First-principles data

Ca2AuSb (P4/mmm) | DFT (r2SCAN) | in-plane ρ_0 × λ (⊥ c) 67.25 10⁻¹⁶ Ω m² | ρλ figure of merit for c-axis transport 10.56 10⁻¹⁶ Ω m²